1. BiAlSeCl4 (I-4): r2SCAN shifted to the HSE06 gap with spin–orbit coupling refractive index extrapolated to infinite wavelength 2.14, high-frequency dielectric constant 4.59, real refractive index (589 nm) 2.30, double refraction at long wavelengths 0.023, birefringence (λ = 589 nm) 0.036, E$_{onset}$ (direct absorption, α = 1/μm) 2.74 eV